Computed values

According to r2SCAN+rVV10, C16H24AgKN4O12 in I4/m, No. 87 has a mean on site force constant (K) of 16 N/m, a mean on site force constant (Ag) of 436 N/m, a mean on site force constant (C) of 830 N/m, a mean on site force constant (O) of 480 N/m, a mean on site force constant (N) of 653 N/m and a mean on site force constant (H) of 240 N/m.
At the r2SCAN meta-GGA level, CsSbF6 in R-3, No. 148 shows a mean on site force constant (Cs) of 30 N/m, a mean on site force constant (Sb) of 825 N/m and a mean on site force constant (F) of 155 N/m.
According to r2SCAN meta-GGA, Co in P4132, No. 213 has a mean on site force constant (Co) of 145 N/m.
According to r2SCAN meta-GGA, σ-Nb2Al has a mean on site force constant (Nb) of 165 N/m and a mean on site force constant (Al) of 147 N/m.
According to r2SCAN+rVV10, BaYTe2F in P4/mmm, No. 123 has a mean on site force constant (Ba) of 33 N/m, a mean on site force constant (Y) of 161 N/m, a mean on site force constant (Te) of 74 N/m and a mean on site force constant (F) of 83 N/m.
According to r2SCAN meta-GGA, LaCuTeS in P21/c, No. 14 has a mean on site force constant (La) of 101 N/m, a mean on site force constant (Cu) of 56 N/m, a mean on site force constant (Te) of 96 N/m and a mean on site force constant (S) of 107 N/m.
According to r2SCAN+rVV10, Cs3SbS4 in Pnma has a mean on site force constant (Cs) of 29 N/m, a mean on site force constant (Sb) of 315 N/m and a mean on site force constant (S) of 99 N/m.
At the r2SCAN meta-GGA level, GeSi3O8 in P3221, No. 154 shows a mean on site force constant (Ge) of 646 N/m, a mean on site force constant (Si) of 771 N/m and a mean on site force constant (O) of 392 N/m.
At the r2SCAN meta-GGA level, Sr2HfO4 in P42/ncm, No. 138 shows a mean on site force constant (Sr) of 114 N/m, a mean on site force constant (Hf) of 397 N/m and a mean on site force constant (O) of 163 N/m.
According to r2SCAN+U, La2NiTiO6 in P21/c has a mean on site force constant (La) of 178 N/m, a mean on site force constant (Ni) of 198 N/m, a mean on site force constant (Ti) of 343 N/m and a mean on site force constant (O) of 168 N/m.
According to r2SCAN meta-GGA, Dy3CuSiS7 in P63, No. 173 has a mean on site force constant (Dy) of 116 N/m, a mean on site force constant (Cu) of 113 N/m, a mean on site force constant (Si) of 313 N/m and a mean on site force constant (S) of 145 N/m.
According to r2SCAN+U, CaLa2FeO6 in P-1, No. 2 has a mean on site force constant (Ca) of 212 N/m, a mean on site force constant (La) of 163 N/m, a mean on site force constant (Fe) of 483 N/m and a mean on site force constant (O) of 164 N/m.
At the r2SCAN+rVV10 level, SnTe in R3m, No. 160 shows a mean on site force constant (Sn) of 43 N/m and a mean on site force constant (Te) of 56 N/m.
According to r2SCAN meta-GGA, SrAlH5 in Pbcm, No. 57 has a mean on site force constant (Sr) of 77 N/m, a mean on site force constant (Al) of 243 N/m and a mean on site force constant (H) of 73 N/m.
According to r2SCAN meta-GGA, Ba5Ru2O9Br2 in P63/mmc, No. 194 has a mean on site force constant (Ba) of 91 N/m, a mean on site force constant (Ru) of 578 N/m, a mean on site force constant (O) of 167 N/m and a mean on site force constant (Br) of 31 N/m.
At the r2SCAN+rVV10 level, C16H6O10Ti2 in I4122, No. 98 shows a mean on site force constant (Ti) of 396 N/m, a mean on site force constant (H) of 230 N/m, a mean on site force constant (C) of 804 N/m and a mean on site force constant (O) of 383 N/m.